ωB97M-V/C-PCM//B3LYP-D4 run on Ti-O bond breaking by F⁻(aq) in TiO2 modeled as a Ti(OH)3-OTi(OH)3 cluster, 3 additional explicit water molecules, 1 M etchant, pathway in which the metal first binds the incoming group (remark: this method missed its lab check; includes the metal's uptake of water; the metal may hold too few waters; forms with a further bridge, which can be much lower, were left out) finished: Gibbs energy of the reactant complex relative to the separated reactants (25 °C) = -0.2 kJ/mol, Gibbs energy of the first transition state relative to the separated reactants (Ti-F forms, 25 °C) = 8.0 kJ/mol, Gibbs energy of the intermediate relative to the separated reactants (with the bond whole and a new group other than water on the metal, 25 °C) = -30.0 kJ/mol, Gibbs energy of the second transition state relative to the separated reactants (Ti-O breaks, 25 °C) = 16.5 kJ/mol, Gibbs energy of the product complex relative to the separated reactants (25 °C) = 9.4 kJ/mol